First-principles data

Calculations on AgAlCdS₄Zn (I4̄) with CAM-B3LYP yield an energy of mixing from AgZn2AlS4 and AgCd2AlS4 in the I-42m structure of -1.593 meV/atom.